Within LDA, Au-site Zn (Zn_Au) in AuCuF6 (R-3) (substitution level 1/4) is found to have a calculated electronic gap between occupied and empty levels of 0.000 eV.

Si-site Mo (Mo_Si) in FeSi2 (P4/mmm) (substitution level 1/16) was studied in SCAN (remark: doubtful: it includes the strain energy of another functional's geometry), where its substitution energy E_sub equals 2.0 eV.

Within HISS, the (110) surface of VPd (Pnma) (7.9 Å film) (remark: doubtful: it includes the strain energy of another functional's geometry) is found to have a surface energy γ of 1.7 J m⁻².

Within PBEsol+D3(BJ), the neutral Zn vacancy (V_Zn) in BaCaMgZn (F-43m) (32-atom supercell) is found to have a DOS near E_F (about ±0.4 eV) of 0.879 states/eV per atom.

Within PBEsol, Si substituting for Ge in CdGeO3 perovskite (Pnma) (1 in 8) is found to have a substitution energy E_sub of -2.5 eV.

Within PBEsol, Al2CS(110) (I-42d) (10.6 Å thick film) is found to have a surface energy γ of 1.6 J m⁻².

Zn substituting for Al in MgAl2O4 spinel (Fd-3m) (1 in 16) was studied in r²SCAN, where its lattice parameter a equals 8.108 Å, its mean distance between the dopant and its 6 nearest neighbours equals 2.035 Å and its change in cell volume per atom equals 0.868 %.

Within PBEsol, Sc-site Ta (Ta_Sc) (site 1 of 2) in cubic O3Sc2 (substitution level 1/16) is found to have a lattice parameter a of 9.795 Å, a mean distance between the dopant and its 6 nearest neighbours of 2.084 Å and a change in cell volume per atom of 0.201 %.

Within PBEsol, Sn-site Cd (Cd_Sn) (site 1 of 2) in FeMn2Sn3 (Cmmm) (substitution level 1/18) is found to have a substitution energy E_sub of 1.2 eV.

Se-site Cl (Cl_Se) (site 1 of 2) in BaLi2SSe3Si (Cm) (substitution level 1/12) was studied in PBEsol, where its substitution energy E_sub equals 0.5 eV.

Within TM, the (110) surface of AuAg5 (P4/mmm) (6.1 Å film) is found to have a DOS near E_F (about ±0.2 eV) of 0.327 states/eV per atom.

The neutral O vacancy (V_O) (site 12 of 12) in Al5CdGa5O16 (Cm) (27-atom supercell, referenced to the pure elements) was studied in LDA (remark: doubtful: it includes the strain energy of another functional's geometry), where its formation energy equals 5.3 eV.

Within r²SCAN, a neutral Y interstitial in Y2Au3AgGa4 (P-4m2) (30-atom cell) is found to have a DOS near E_F (about ±0.4 eV) of 0.358 states/eV per atom.

Ca4Ag2Ga (R-3m) was studied in PBEsol (remark: without LO-TO splitting), where its highest-frequency Γ mode without LO–TO splitting equals 197 cm^-1.

Within LDA, La4O10PbSn (P2/m) is found to have a CBM effective mass of 0.40 m_0.

Nb3VS8 (Imm2) was studied in r2SCAN+D3(BJ), where its ΔE_f equals -1.2 eV/atom.